Computed values

Crystal; Symmetry; System; Method; Remark; Phonon-limited resistivity at 300 K [μΩ cm]
hexagonal BaPtCu; P-6m2; same cell size and shape as BaPtZn; r²SCAN; -; 12.9
cubic HfCuNiAl; F-43m; -; GGA-PBEsol; -; 28.9
tetragonal BaCdAu2Ga; I-4m2; -; GGA-PBEsol; -; 32.5
cuprostibite (Cu2Sb); -; -; GGA-PBEsol; -; 9.0
tetragonal TiNbMoAl; P4mm; -; GGA-PBEsol; -; 23.4
tetragonal CuNiSn4; P4/mmm; -; r²SCAN; -; 11.2
TiTaW2; F-43m; -; GGA-PBEsol; -; 10.4
tetragonal BaCu2BP; I4mm; same cell size and shape as BaIr2BP; GGA-PBEsol; -; 59.2
tetragonal W4GeSi7; P4mm; -; GGA-PBEsol; -; 12.6
tetragonal MgY2Li; P4mm; -; r²SCAN; doubtful; 168.2
cubic YPdAg4; F-43m; -; r²SCAN; -; 30.3
SrAgGaN; P4/nmm; -; r²SCAN; -; 26.9